24.2Al2O3–44.7SiO2–31.1SrO glass (mol%); r2SCAN (remark: a learned potential made the glass); energy of formation -3.135 eV per atom